Simulation summary

Task: estimate the PBEsol result for Zn2AuBaSi (space group I4mm).
Answer: DOS near EF (about ±0.2 eV) 0.380 states/eV per atom, G_Hill 34.86 GPa, Young's modulus (Voigt–Reuss–Hill average) 90.26 GPa, C11 123.4 GPa, C12 33.11 GPa and C13 60.73 GPa

Task: estimate the r2SCAN-L result for the GaZn2Y (10-10) surface (space group P6_3/mmc) (11.1 Å thick film).
Answer: DOS near EF (about ±0.2 eV) 0.345 states/eV per atom

Task: estimate the r2SCAN-L result for AlNdH6 (space group R-3m).
Answer: DOS near EF (about ±0.2 eV) 0.694 states/eV per atom, degree of spin polarisation around EF 100 % and largest local spin magnetic moment μ_spin 2.824 μ_B

Task: estimate the r2SCAN+rVV10 result for the Ni2Nb (001) surface (space group I4/mmm) (11.7 Å thick film) (remark: doubtful: the average over energy may be far from the value at the Fermi level itself, and can even change the other way).
Answer: DOS near EF (about ±0.2 eV) 0.733 states/eV per atom

Q: What does PBEsol give for the RhRu5 (11-20) surface (space group P-6m2) (4.0 Å thick film)?
A: The DOS near EF (about ±0.2 eV) is 1.624 states/eV per atom.

Task: estimate the v2-sregTM result for AuScY2 (space group Imm2).
Answer: DOS near EF (about ±0.2 eV) 0.995 states/eV per atom and ⟨vF⟩ 2.645 10⁵ m/s

Q: What does r2SCAN+SOC give for Zn4AuPt3 (space group P4/mmm)?
A: The DOS near EF (about ±0.2 eV) is 0.239 states/eV per atom.

Task: estimate the SG4 result for the (110) surface of Sr4Mg3Zn2 (space group C2/m) (17.0 Å film).
Answer: DOS near EF (about ±0.2 eV) 0.902 states/eV per atom

Task: estimate the PBEsol result for the VMoW2O8 (100) surface (space group Cmm2) (10.2 Å thick film).
Answer: DOS near EF (about ±0.2 eV) 0.333 states/eV per atom, degree of spin polarisation around EF 32.34 % and largest local spin magnetic moment μ_spin 1.055 μ_B

Task: estimate the SG4 result for SnNiCuAg (space group Ama2).
Answer: DOS near EF (about ±0.2 eV) 0.404 states/eV per atom

Task: estimate the v2-sregTM result for a (010)-oriented film of In2La3 (with a thickness of about 7 Å).
Answer: DOS near EF (about ±0.2 eV) 1.202 states/eV per atom

Q: What does GAM give for MgZrZn2 (space group Fm-3m)?
A: The DOS near EF (about ±0.2 eV) is 0.344 states/eV per atom and the ⟨vF⟩ is 4.940 10⁵ m/s.